DFT results

hybrid DFT (HSE06) predicts that NaLi3Np2S6 (C2/m) has a calculated minimum vertical gap between the valence and conduction bands of 2.10 eV.